Formula & Case & Theory & Remark & Stable charge state with the Fermi level at the VBM of orthorhombic Hf$_{0.5}$Zr$_{0.5}$O$_{2}$ [e] & q$_{stable}$ at E$_{F}$ = E$_{CBM}$ of orthorhombic Hf$_{0.5}$Zr$_{0.5}$O$_{2}$ [e] \\
\hline
O vacancy near the o-Hf$_{0.5}$Zr$_{0.5}$O$_{2}$(100)/a-Al$_{2}$O$_{3}$ interface & in the amorphous Al$_{2}$O$_{3}$, 0.0 Å away from interface 1 & TASK & one site in one model; shallow levels aren't counted; a lower structure may be missing & 2 & -1 \\